Calculated properties

crystal & case & method & remark & segregation energy from the same defect in bulk NiSi2 (negative if bound) [eV] \\
\hline
diffusion of the pair of substitutional B and a vacancy on Si sites along the coincidence interface of Si-terminated NiSi2(111) with Ti-terminated TiN(111) & 7:12 supercell match, relative rotation 10.9°, with the strain (-2.8% and -2.8%) applied to TiN & RPBE & the same calculation in r2SCAN missed its lab check; an idealized interface & -0.85 \\
diffusion of the pair of substitutional Mg and a vacancy on Si sites along the Σ11 (113)[1-10] symmetric tilt grain boundary in fluorite NiSi2 & - & RPBE & not checked against measurements & -1.35 \\